Calculated properties

LaBr3(ClO2)2 in No. 12 / evGW0 / calculated band gap: 4.0 eV
CeIrN in No. 131 / DFT (r2SCAN) / calculated band gap: 0.0 eV